Calculated properties

In2HfBr2I4 (C2/m) by r2SCAN0 → calculated minimum vertical band gap 3.840 eV
B8 baria, under biaxial strain of -1.6% in the (11-20) plane by DFT-HSE06 → calculated minimum vertical band gap 3.833 eV, median optical excitation energy 9.628 eV, E(ε) − E(0) 4.716 meV per atom, direction-averaged in-plane stress σip (positive for tension) -2.209 GPa; vs experiment: unstrained BaO (NaCl type, Fm-3m): smallest direct gap 3.98 eV (single crystal, 2 K, direct gap at X point)
Rb4TeSSe4 (Cm, no. 8), under biaxial strain of +1.6% in the (100) plane by DFT (LDA) → calculated minimum vertical band gap 0.759 eV
Tl2Ni3Se4 (Fmmm), +2.4% shear strain between [010] and [100] by HSE12 → calculated minimum vertical band gap 1.386 eV
AgZnGaSe3 (Cm), +1% uniaxial strain along [010] by DFT-r2SCAN → calculated minimum vertical band gap 0.579 eV
BaPb2Te3 (P-3m1, no. 164), under biaxial strain of -1% in the (0001) plane by GLLB-SC → calculated minimum vertical band gap 2.303 eV
La3AsS3 (P2_1/m, no. 11), uniaxial [001] strain of -0.8% by DFT-HSE06 → calculated minimum vertical band gap 0.786 eV, E(ε) − E(0) 0.447 meV per atom, σ_uniaxial (tensile > 0) -0.621 GPa
YLu2TaO7 (Cmcm, no. 63) by DFT-HSE06 → calculated minimum vertical band gap 5.053 eV